First-principles data

Task: estimate the HSE06 result for W_Zn with added H near the a-HfO2/a-InGaZn4O7 interface (0.3 Å into the amorphous HfO2 from interface 1) (remark: one site in one model; this method missed its lab check).
Answer: isotropic 183W hyperfine parameter at the most spin-polarized atom in charge state +2 -131.7 MHz

Task: estimate the HSE06+D3(BJ) result for W on Hf's site near the interface of amorphous HfO2 on monolayer WSe2 (5.9 Å into the amorphous HfO2 from interface 1, at a site bonded to 7 O) (remark: one site in one model; this method missed its lab check).
Answer: isotropic 183W hyperfine parameter at the most spin-polarized atom in charge state 0 -130.9 MHz